Simulation summary

We ran r2SCAN+rVV10 on AlRbS2 (Fddd) and found that its magnetization M is 0.00 μB per atom.